Calculated properties

- 4H-silicon carbide in P6$_{3}$mc, silicon-site copper, 4H polytype, hexagonal (h) Si site, neutral, 3 unpaired electrons, averaged over directions: HSE06 (partly with r2SCAN force constants) + T-matrix and Boltzmann transport (remark: the same calculation in r2SCAN missed its lab check; leaves out scattering by the defect's spin or reorientation; from a small supercell, whose images affect the defect strongly) lattice thermal conductivity at 300 K (1e17 defects/cm³) 469 W/(m K), lattice thermal conductivity at 300 K (1e18 defects/cm³) 447 W/(m K), lattice thermal conductivity at 300 K (1e19 defects/cm³) 361 W/(m K), lattice thermal conductivity at 300 K (1e20 defects/cm³) 203 W/(m K)
- diamond-cubic germanium in Fd$\bar{3}$m, bromine on a lattice site, charge +1, no free-carrier scattering, 1e20 defects/cm³: HSE06 (partly with r2SCAN force constants) + T-matrix and Boltzmann transport (remark: the same calculation in r2SCAN missed its lab check on dopants that give free carriers; rough, as its electronic state depends on the k-points; rough, as an atom is too loosely held to be harmonic) lattice thermal conductivity at 300 K (with only the defect's mass change) 66.2 W/(m K), lattice thermal conductivity at 300 K (with only the defect's force-constant change) 31.1 W/(m K)
- rock-salt magnesium oxide, zinc interstitial, charge +2, no free-carrier scattering, 1e20 defects/cm³: HSE06 (partly with r2SCAN force constants) + T-matrix and Boltzmann transport (remark: the same calculation in r2SCAN missed its lab check on dopants that give free carriers; the defect's scattering is probably a little low) lattice thermal conductivity at 300 K (with only the defect's force-constant change, as if it had no mass) 32.6 W/(m K)
- w-aluminum nitride, aluminum-site iron, charge -1, 4 unpaired electrons, no free-carrier scattering, 1e20 defects/cm³, averaged over directions: HSE06 (partly with r2SCAN force constants) + T-matrix and Boltzmann transport (remark: the same calculation in r2SCAN missed its lab check on dopants that give free carriers; the defect's scattering is probably a little low; leaves out scattering by the defect's spin or reorientation) lattice thermal conductivity at 300 K (with only the defect's force-constant change) 176 W/(m K)
- diamond (carbon), cadmium on a lattice site, charge -2, no free-carrier scattering: HSE06 (partly with r2SCAN force constants) + T-matrix and Boltzmann transport (remark: the same calculation in r2SCAN missed its lab check on dopants that give free carriers; from a small supercell, whose images affect the defect strongly) lattice thermal conductivity at 300 K (1e17 defects/cm³) 2580 W/(m K), lattice thermal conductivity at 300 K (1e18 defects/cm³) 2380 W/(m K), lattice thermal conductivity at 300 K (1e19 defects/cm³) 1590 W/(m K), lattice thermal conductivity at 300 K (1e20 defects/cm³) 506 W/(m K)
- zinc-blende GeSi in F-43m, V on Ge's site, ordered model, charge -1, 2 unpaired electrons, no free-carrier scattering: HSE06 (partly with r2SCAN force constants) + T-matrix and Boltzmann transport (remark: the same calculation in r2SCAN missed its lab check on dopants that give free carriers; leaves out scattering by the defect's spin or reorientation; from a small supercell, whose images affect the defect strongly; the real, disordered material conducts heat much less well) lattice thermal conductivity at 300 K (1e17 defects/cm³) 132 W/(m K), lattice thermal conductivity at 300 K (1e18 defects/cm³) 129 W/(m K), lattice thermal conductivity at 300 K (1e19 defects/cm³) 107 W/(m K), lattice thermal conductivity at 300 K (1e20 defects/cm³) 55.1 W/(m K), lattice thermal conductivity at 300 K (1e21 defects/cm³) 19.7 W/(m K)
- B3 aluminum arsenide, aluminum-site lanthanum, neutral: PBEsol (partly with r2SCAN force constants) + T-matrix and Boltzmann transport (remark: the same calculation in r2SCAN missed its lab check; from a small supercell, whose images affect the defect strongly) lattice thermal conductivity at 300 K (1e17 defects/cm³) 69.8 W/(m K), lattice thermal conductivity at 300 K (1e18 defects/cm³) 66.2 W/(m K), lattice thermal conductivity at 300 K (1e19 defects/cm³) 50.5 W/(m K), lattice thermal conductivity at 300 K (1e20 defects/cm³) 21.0 W/(m K), lattice thermal conductivity at 300 K (1e21 defects/cm³) 5.73 W/(m K)
- β-Si3N4 in P63/m, O on N's site, 2c (on the threefold axis) N site, charge -1, no free-carrier scattering, 1e20 defects/cm³, averaged over directions: HSE06 (partly with r2SCAN force constants) + T-matrix and Boltzmann transport (remark: the same calculation in r2SCAN missed its lab check on dopants that give free carriers; the defect's scattering is probably a little low; this method makes the pure crystal's conductivity far too high) lattice thermal conductivity at 300 K (with only the defect's force-constant change) 113 W/(m K)